Simulation summary

HSE06 run on rubidium tetratitanate (Rb2Ti4O9) [C2/m] finished: calculated least direct gap = 4.87 eV, calculated band gap with spin-orbit coupling = 4.79 eV